{"formula": "B6Rh12Y", "sg": "#166", "xc": "DFT (r2SCAN)", "plasma frequency [eV]": 3.11, "rms Fermi velocity [×10⁵ m/s]": 2.56, "resistivity times mean free path [×10⁻¹⁶ Ω m²]": 14.2, "lowest plasma frequency [eV]": 3.02, "highest plasma frequency [eV]": 3.29, "resistivity times mean free path along best axis [×10⁻¹⁶ Ω m²]": 14.0}
{"formula": "Rb3LiCe2O6", "sg": "C2/m", "xc": "DFT (r2SCAN)", "energy above hull [meV/atom]": 49, "cohesive energy [eV/atom]": 4.99, "density [g/cm³]": 5.08}